DFT results

Al7NAs6 in R3m by HSE => computed band gap 0.76 eV
MnCo4Al2In in Pmmm by r²SCAN (remark: doubtful) => computed band gap 0.00 eV
Cs2PuCl6 in P-3m1 by HISS => computed band gap 3.95 eV
half-Heusler HfIrSb by DD-RSH-CAM => computed band gap 1.61 eV
K2Ca2PAs in P4mm by HSE => computed band gap 2.21 eV
NbCoNiAl in F-43m, at 4.5 GPa by HSE => computed band gap 0.00 eV
Mg2Si2PSb3 in C2 by HSE => computed band gap 1.39 eV
In4NAs3 in Amm2, on the lattice of In4NP3 by HLE17 => computed band gap 0.00 eV